Simulation summary

low-density amorphous InGaZnO₄ (5.24 g/cm³), O atom (bonded to 2 Ga and 1 Zn; 3.17 Å from the defect) at interstitial H (charge +1; as a hydroxyl; nearest metals In at 2.6 Å, Zn at 2.7 Å, Zn at 2.7 Å, Zn at 2.7 Å and Ga at 3.3 Å) by HSE06 on r2SCAN geometries (remark: such values missed their lab check; a learned potential made the glass) -> quadrupole coupling C_Q of ¹⁷O 5.03 MHz